| compound | space group | system | functional | μ_spin(q = +2) [Bohr magnetons] | μ_spin(q = 0) [Bohr magnetons] | μ_spin(q = -1) [Bohr magnetons] | μ_spin(q = -2) [Bohr magnetons] |
|---|---|---|---|---|---|---|---|
| alpha-Al2O3 | R-3c | N on O's site next to Zn on Al's site | DFT-HSE06 | 0 | 2 | 1 | 0 |